rhombohedral ScTi4Co3Pd12 (space group R3m) by GGA-PBEsol => volume per atom 14 Å³/atom